| formula | symmetry | theory | result | experimental value |
|---|---|---|---|---|
| PtNiCuRu | #47 | r²SCAN | density 13.60 g/cc; average nearest-neighbor distance 2.585 Å; mean bond length at the Cu site for 12-fold coordination 2.628 Å; mean bond length at the Ru site for 12-fold coordination 2.628 Å | - |
| Ga2Te3 | Imm2 | r²SCAN | density 5.381 g/cc; average nearest-neighbor distance 2.600 Å; unit-cell edge length a 4.184 Å; length of lattice vector b 12.64 Å; c lattice constant 6.096 Å; d_avg (Te site to first-shell neighbours) 2.646 Å | Ga2Te3 (α, F-43m): density = 5.57 g/cm³ (300 K) |